Calculated properties

With optB88-vdW//rev-vdW-DF2, we obtain for the reaction MoI4* + Si* → MoI3* + SiI* on Si-terminated Mo3Si(110) (remark: the same calculation in rev-vdW-DF2 missed its lab check; only an estimate, as no saddle converged) an activation energy E$_a$ (reference: reactants adsorbed separately) of 0.44 eV. Calculations on the step in which adsorbed Mo(C$_2$H$_5$)Cl$_3$ and adsorbed H react to give adsorbed MoCl$_3$ and adsorbed C$_2$H$_6$ on Mo(110) with r²SCAN+rVV10//rev-vdW-DF2 (remark: this method puts whole depositions too far uphill; a bond is so stretched that an adsorbate may be little more than its pieces) yield a reaction energy with each species adsorbed separately of 1.07 eV. Calculations on a C atom (bonded to 4 Si at 1.78 to 1.88 Å; 3.5 Å from the defect's centre; 1.6 Å into the 4H-SiC from the interface at the Si face (0001) of 4H-SiC) at interstitial H (charge +1; 1.6 Å into the amorphous SiO2 from the interface at the Si face (0001) of 4H-SiC) in a stack of 4H-SiC substrate with its polar faces covered by nitrided SiO$_2$ with HSE06 ΔSCF (remark: atoms' shifts narrowly missed their lab check; one small model of the interface) yield a C 1s binding energy shift with respect to the same atom without the defect of 1.53 eV. Calculations on a 4-atom Rh cluster on bare β-Si3N4(0001) (lowest form found, unreacted with the surface) with DFT (PBEsol) (remark: the same calculation in r2SCAN+rVV10 missed its lab check; an atom lies within the surface; the surface is metastable, as it has a lower form) yield a dissociation energy for loss of one atom as an isolated adatom of -0.31 eV. With r²SCAN+rVV10, we obtain for one H2O molecule in non-crystalline Al$_2$SiO$_5$ (transition state for passage through the bottleneck of one cell (ring of 4 Al, 2 Si and 6 O), centred 1.54 Å from the nearest atom of the undeformed glass, tightest contact H to O at 1.48 Å) (remark: a learned potential made the glass; bonds of the glass change; for the intact gas, which may also react with the glass; a lower path may be missing) a sum of the net Bader charges of the molecule's atoms of -0.06 e, a greatest distance between bonded atoms of the molecule of 1.004 Å, a maximum atomic displacement of the glass of 0.90 Å and a deformation energy of the glass of 1.73 eV. With RPBE//rev-vdW-DF2, we obtain for *W(CO)$_6$ → *W(CO)$_5$ + *CO on the Si-terminated (112) facet of tetragonal-phase WSi$_2$ (remark: the barrier may be far too high, as the path may not begin at the reactant's lowest pose) a transition-state energy relative to the gas-phase reactant of 1.33 eV. Calculations on the aqueous cleavage of the Si-O bond of Si(OH)3-OPO(OH)2 (a cluster model of phosphosilicate glass) by F⁻ (3 further explicit waters, etchant at 1 mol/L, associative path) with PBE0-D3(BJ)/SMD//B3LYP-D4 (remark: this method missed its lab check) yield a maximum Gibbs energy rise from the reactants or any minimum to a later transition state at 25 °C of 35.0 kJ mol⁻¹ and a lg(k/s⁻¹) per bond from Eyring theory at 25 °C and c(etchant) = 1 mol/L of 6.7. Calculations on the isolated neutral Tc–Ta diatomic system (lowest-lying state found, measured from the free-atom dissociation limit) with scalar-relativistic LDA (remark: not checked against measurements; lacks spin-orbit coupling, which matters here) yield a pair potential V(r) at r = 1.1 Å of 119.5 eV, a pair potential V(r) at r = 1.2 Å of 67.85 eV, a pair potential V(r) at r = 1.3 Å of 36.29 eV, a pair potential V(r) at r = 1.4 Å of 16.94 eV, a pair potential V(r) at r = 1.5 Å of 5.232 eV and a pair potential V(r) at r = 1.6 Å of -1.636 eV. With DFT (r2SCAN), we obtain for a Ga atom (bonded to 4 O; 3.42 Å from the defect) at an O vacancy holding one H (charge +1; as H on metal; the missing O was bonded to 1 In and 3 Zn; nearest metals Zn at 1.9 Å, Zn at 1.9 Å, Zn at 2.3 Å, In at 2.4 Å and Ga at 3.6 Å) in amorphous InGaZnO$_4$ generated with a cooling rate of 270 K/ps (remark: not checked against measurements; a learned potential made the glass; without the cell's charged background, about 0.2 eV higher per unit of positive charge; with the core hole its sign may differ) a ΔE$_B$(Ga 1s, initial state) with respect to the pristine-film Ga average of 0.18 eV and an initial-state Ga 1s core-level binding energy shift relative to the same atom in the defect-free structure of 0.06 eV. With r²SCAN-D4//ωB97X-D3(BJ), we obtain for the gas-phase dissociation AsH(NHMe)2 → AsH(NHMe) + NHMe (remark: not checked against measurements) a bond dissociation energy at 0 K of 2.33 eV. Calculations on the gas-phase dissociative ionization e⁻ + SO2I2 → SOI2⁺ (rearranged) + O + 2 e⁻ with PBE0-D3(BJ)//ωB97X-D3(BJ) (remark: not checked against measurements) yield a thermochemical reaction threshold ΔE(0 K) of 13.14 eV. Calculations on the gas-phase reaction MoO2(acac)2 + H2 → MoO2H(acac) + Hacac (acac: acetylacetonato) with ωB97M(2)//PBE0-D3(BJ) (remark: not checked against measurements) yield a ΔrH(298 K) of 122.0 kJ mol⁻¹. Calculations on Ga on C's site in C [Fd-3m] (net spin 2 μB at charge +1 and 1 μB at charge 0) with HSE06 + one-dimensional multiphonon theory (remark: the carrier changes its orbital on the way; such values missed their lab check badly, and real capture can be far faster) yield a hole capture cross-section σ$_p$ at room temperature via direct multiphonon emission, defect charge q = 0 before capture of 1.5e-14 cm², a hole capture cross-section σ$_p$ at 150 K via direct multiphonon emission, defect charge q = 0 before capture of 2.2e-14 cm², a hole capture cross-section σ$_p$ at 450 K via direct multiphonon emission, defect charge q = 0 before capture of 1.1e-14 cm², a C$_p$ (300 K, direct multiphonon capture, defect charge q = 0 before capture) of 2.2e-07 cm³/s and an activation energy of the hole capture cross section near 300 K for charge state 0 of -0.02 eV. Calculations on the gas-phase dissociative electron attachment e⁻ + W(iPr)Cl5 → W(iPr)Cl4⁻ + Cl with r²SCAN-D4//ωB97X-D3(BJ) (remark: not checked against measurements) yield a thermochemical reaction threshold ΔE(0 K) of -0.50 eV. With r²SCAN+rVV10, we obtain for P21/c HfO$_2$ (on a (111) polar-phase template at +1% epitaxial strain, each phase in its own minimum-energy orientation) a density of 10.689 g/cm³ and an effective polar phonon frequency ω$_{eff}$ of 343 cm^-1. Calculations on the gas-phase dissociative ionization e⁻ + HMe-amd → CH3NHCNCH3 + CH3⁺ + 2 e⁻ (parent molecule: N,N'-dimethylacetamidine) with B2GP-PLYP-D3(BJ)//ωB97X-D3(BJ) (remark: this method's mean absolute error is over its lab check's limit) yield a thermochemical reaction threshold ΔE(0 K) of 13.45 eV.